Calculated properties

| Compound | Symmetry | Theory | Rigidity modulus [GPa] | Young modulus [GPa] | ν | ρ_calc [g cm⁻³] | Bulk modulus of elasticity [GPa] | Universal anisotropy index A^U |
|---|---|---|---|---|---|---|---|---|
| Fe3O6Ti | P1 | r2SCAN+U | 77.9 | 207 | 0.33 | 4.99 | 200 | 0.17 |